First-principles data

Calculations on As1 Si1 Ta1 (space group P4/nmm) with r2SCAN yield a ρ of 9.78 g/cc, a formation energy with respect to competing phases of -50 meV/atom, an E_coh of 5.68 eV per atom and a density of states at the Fermi level of 0.24 per eV per atom.
Calculations on Y2RhSi (space group Amm2) with r2SCAN yield a ρ of 5.85 g/cc, a formation energy with respect to competing phases of 31 meV/atom, an E_coh of 5.48 eV per atom and a density of states at the Fermi level of 0.59 per eV per atom.
Calculations on Nb4 O9 Sr2 Zr1 (space group P4/mmm) with r2SCAN yield a ρ of 6.12 g/cc, a formation energy with respect to competing phases of 28 meV/atom, an E_coh of 6.71 eV per atom and a density of states at the Fermi level of 0.17 per eV per atom.
Calculations on K2Pd4P3 (space group I-4m2) with r2SCAN yield a ρ of 5.79 g/cc, a formation energy with respect to competing phases of 138 meV/atom, an E_coh of 3.58 eV per atom and a density of states at the Fermi level of 0.69 per eV per atom.
Calculations on Ca1 Mo1 N3 (space group C2/m) with r2SCAN yield a ρ of 4.23 g/cc, a formation energy with respect to competing phases of 115 meV/atom and an E_coh of 5.17 eV per atom.
Calculations on AgZn2InSe4 (space group I-42m) with r2SCAN yield a ρ of 5.50 g/cc, a formation energy with respect to competing phases of 16 meV/atom and an E_coh of 2.97 eV per atom.
Calculations on La4 N4 Zr1 (space group R-3m) with optB86b-vdW yield a ρ of 6.96 g/cc, a formation energy with respect to competing phases of 48 meV/atom and a density of states at the Fermi level of 0.56 per eV per atom.
With r2SCAN, we obtain for pyrochlore yttrium hafnate (space group Fd-3m) a ρ of 7.51 g/cc, a formation energy with respect to competing phases of 34 meV/atom and an E_coh of 7.55 eV per atom.
Calculations on Ca1 Fe1 La1 Mo1 O6 (space group Pc) with r2SCAN+U yield a ρ of 5.82 g/cc and a formation energy with respect to competing phases of 17 meV/atom.
With r2SCAN, we obtain for scandium sulfate (Sc2(SO4)3) (space group R-3) a ρ of 2.52 g/cc and an E_coh of 5.25 eV per atom. Experimentally, it has a density of 2.58 g/cm³ (293 K).
With r2SCAN+rVV10, we obtain for Pt4 Si1 (space group P4/nmm) a ρ of 17.63 g/cc, a formation energy with respect to competing phases of 2 meV/atom, an E_coh of 6.33 eV per atom and a density of states at the Fermi level of 0.45 per eV per atom.
Calculations on Bi3 Hg1 Li4 (space group P4/mmm) with r2SCAN+rVV10 yield a ρ of 8.11 g/cc, a formation energy with respect to competing phases of 27 meV/atom, an E_coh of 2.25 eV per atom and a density of states at the Fermi level of 0.31 per eV per atom.
With r2SCAN, we obtain for B4 Co5 Dy2 (space group Fmmm) a ρ of 9.01 g/cc, a formation energy with respect to competing phases of 17 meV/atom and a density of states at the Fermi level of 0.30 per eV per atom.
Calculations on TiV2O4 (space group C2/m) with r2SCAN yield a ρ of 4.93 g/cc, a formation energy with respect to competing phases of 40 meV/atom and an E_coh of 6.37 eV per atom.
With r2SCAN+rVV10, we obtain for Ag1 Cd1 Ga1 Te3 (space group I-42d) a ρ of 5.90 g/cc, a formation energy with respect to competing phases of 10 meV/atom and an E_coh of 2.87 eV per atom.
With r2SCAN, we obtain for Cs2SiAs2 (space group Ibam) a ρ of 4.08 g/cc, a formation energy with respect to competing phases of -99 meV/atom and an E_coh of 2.96 eV per atom.